Computed values

r²SCAN+rVV10 predicts that BaRh2Sb (#166) has a mean net atomic charge of Ba from Bader analysis of 1.26 e, a mean net atomic charge of Rh from Bader analysis of -0.63 e and a mean net atomic charge of Sb from Bader analysis of 0.00 e. r²SCAN+rVV10 predicts that K3YSb2Se6 (#12) has a hull distance of 15 meV atom⁻¹, a cohesive energy per atom of 3.62 eV atom⁻¹, a ρ_calc of 4.44 g/cc and a DFT+SOC formation energy of -1.209 eV atom⁻¹.